DFT results

Q: What does DFT-LDA give for Hf2S2SeTe (Cm) (+2.25% shear strain between [010] and [100])?
A: The elastic strain energy is 0.678 meV atom⁻¹ and the tangential stress is 0.439 GPa.

Q: What does PBE+U give for KBa₄V₃O₁₂ (Im-3m)?
A: The a-axis lattice constant is 8.267 angstrom.